Within r2SCAN+rVV10//rev-vdW-DF2, the reaction Mo(CH2CHCH2)Cp(CO)2* + O* → Mo(CH2CCH2)Cp(CO)2* + OH* on Mo(111) (remark: the same calculation in rev-vdW-DF2 missed its lab check) is found to have an activation barrier with respect to the separately adsorbed reactants of 1.52 eV.
An ordered monolayer of the sulfonic acid C10H5F17O3S (R-SO3H → RSO3* + ½ H2, R = 1H,1H,2H,2H-perfluorodecyl) on Ta(110) (clean surface) (3.72 molecules per square nanometre, with 2 in the computational cell) was studied in rev-vdW-DF2 (remark: this kind of calculation missed its lab check; such changes were mostly too negative), where its work function shift ΔΦ on coating equals -1.23 eV.
C on the Si site complexed with a F dopant on a C site in 4H-silicon carbide (4H polytype, charge state +2, point group Cs) was studied in HSE06 at r2SCAN's lattice, where its average C–C bond length over 3 bonds to the defect C equals 1.563 Å and its mean F–Si distance (defect F to 2 Si neighbours) equals 1.899 Å.
An N atom (bonded to 2 Al at 1.83 to 1.99 Å and 2 Ga at 1.90 to 1.91 Å; 4.6 Å from the defect's centre; 1.3 Å into the Al0.25Ga0.75N from the interface at the N face (000-1) of Al0.25Ga0.75N) at an N vacancy (charge +1; 5.8 Å into the Al0.25Ga0.75N from the interface at the N face (000-1) of Al0.25Ga0.75N) in a stack of Al0.25Ga0.75N/Si3N4 heterostructure formed on the polar surfaces of Al0.25Ga0.75N was studied in PBEsol ΔSCF on HSE06 geometries (remark: atoms' shifts narrowly missed their lab check; one small model of the interface), where its N 1s BE shift vs. the same atom without the defect equals 1.14 eV, its initial-state contribution to the N 1s core-level shift relative to the same atom without the defect equals 0.99 eV and its ΔEB^final(N 1s), screening term only, vs. the same atom without the defect equals 0.15 eV.
An O atom (in C12H28HfO4; bonded to C and Hf; one of 3 alike) of reacted Hf(OiPr)4 (split into C9H21HfO3 (on O) and C3H7O (on Si)) on CH3-functionalized a-SiO2 with 4.1 Si-CH3 sites per nm² (adsorbed at a surface density of 0.34 × 10¹⁴ per cm²) was studied in r2SCAN on r2SCAN+rVV10 geometries (remark: one small patch, and a learned potential made the glass; other products may be lower), where its ground-state Bader charge of O equals -1.24 e, its final-state partial charge on O from Bader analysis, including the charge of the core hole equals -0.72 e, its Bader electron gain ΔN of the adsorbate in response to core ionization (overestimates the transferred charge) equals 0.11 and its difference between the highest and lowest initial-state O 1s shifts of like atoms equals 0.20 eV.
Os on Mg's site in MgO (space group Fm-3m) (net spin 1 μB at charge +1 and 0 μB at charge 0) was studied in HSE06, where its E(0/+1) - E_VBM equals 3.54 eV and its donor ionization energy (0/+1) equals 2.99 eV.
Within HISS, a Si dangling bond (backed by two O and one Si) with added NH2 near the interface of SiO2 on Si0.75Ge0.25(110) strained to Si (distance from interface 1 into the amorphous SiO2: 1.4 Å) (remark: one site in one model; the site was built around H, so may be tight; a lower structure may be missing; not checked against measurements) is found to have a reaction energy for passivation exchanging atoms with gas-phase N2 and H2, Fermi level at mid-gap of Si0.75Ge0.25, exothermic negative of -3.11 eV and a ΔE_pass for NH3 → 1/2 H2 passivation (exothermic < 0), EF at midgap of Si0.75Ge0.25 of -1.88 eV.
Within harmonic transition-state theory on RPBE//rev-vdW-DF2, SiI2OCH(CH3)2* dissociation into CH3CH(CH3)O* and SiI2* on the Si/Ti-terminated Ti5Si3(0001) surface (remark: the program warned about an electronic state; the saddle has no imaginary mode on a rigid slab) is found to have a 200 °C forward rate constant, log10(k/s⁻¹) of 3.7, a 300 °C forward rate constant, log10(k/s⁻¹) of 5.3, a 400 °C forward rate constant, log10(k/s⁻¹) of 6.5 and a log10 of the backward rate constant in site⁻¹ s⁻¹ at 300 °C and unit coverages of -2.8.